First-principles data

rhombohedral Cu3TeS3Cl in No. 160, (0001) biaxial strain, ε = +1% by B3PW91 => computed bandgap energy 1.8 eV
cubic strontium difluoride in No. 225 by PBE => computed bandgap energy 6.8 eV
trigonal WSnS4 in No. 156 by optB88-vdW => computed bandgap energy 0.0 eV
tetragonal AgAuF4 (silver tetrafluoroaurate) in No. 140 by PBEsol+D3(BJ) => computed bandgap energy 0.9 eV